Simulation summary

Formula & Space group & Case & Functional & Remark & Result \\
\hline
NH$_{2}$/NH-terminated amorphous Si$_{3}$N$_{4}$ (4.3 NH$_{2}$/nm², 4.3 NH/nm²) & - & reaction N-H* + MoCl5 → N-MoCl4* + HCl at a full inhibitor layer of hexafluoroacetylacetone (enol) (bound by Hhfac + NH2* → C5HO2F6* + NH3; 1.7 per nm²), lateral cell area 1.16 nm², under 10 Pa of gas & transition-state theory on rev-vdW-DF2//r2SCAN+rVV10 & not checked against measurements; its edge-sharing tetrahedra may be unusually reactive; one patch of a glass that a learned potential made; the slab has a lower form; with estimated vibrations & lg(r$_{net}$ / s⁻¹) per site, competing pathways excluded, T = 250 °C -9.7; lg(r$_{net}$ / s⁻¹) per site, competing pathways excluded, T = 400 °C -7.8; lg(r$_{net}$ / s⁻¹) per site, competing pathways excluded, T = 550 °C -6.6 \\
WN & Pm-3m & Li migration by the interstitial mechanism & optB86b-vdW on r2SCAN geometries & not checked against measurements & E$_{m}$ (3D) 7.05 eV; transition-state solution energy of Li, highest saddle, vs. elemental bulk Li 5.18 eV \\